With rev-vdW-DF2, we obtain for the MoOCl2–MoSi2(110) adsorption system (tetragonal substrate, molybdenum/silicon surface termination) a Mo–O bond length in the adsorbate of 2.05 Å.